Simulation summary

## hexagonal lanthanum sesquioxide [P-3m1, trigonal], lanthanum-site tin (SnLa), charge -2, spin 1/2, about C1 symmetry, nucleus: La with 7 O at 2.34 to 3.04 Å, 3.67 Å from the atom with the most spin
DFT-HSE06 results
remark: this charge is never the stable one; the isotropic part lacks core polarization
¹³⁹La A-tensor principal component (smallest in magnitude): 14.0 MHz
middle eigenvalue of the ¹³⁹La hyperfine interaction tensor (ordered by absolute value): 15.7 MHz
¹³⁹La A-tensor principal component (largest in magnitude): 29.1 MHz